Computed values

## c-Si, C(Si)-Zn(Si), charge -1, spin 1/2, about Cs symmetry, nucleus: Si with 3 Si at 2.33 to 2.37 Å and 1 Zn at 2.51 Å, with the most spin, mean of 2 alike
DD-PBE0 on HSE06 geometries results
remark: the isotropic part lacks core polarization
²⁹Si isotropic hyperfine coupling constant: -107 MHz
axial spin-dipolar term b of the ²⁹Si A-tensor (A∥ = a_iso + 2b): -22.5 MHz